[PET-OMAD-S (machine-learned potential)] CaSn3Te4 (space group Pm-3m): transverse speed of sound in a polycrystal = 1.898 km/s, elastic Debye temperature = 199.7 K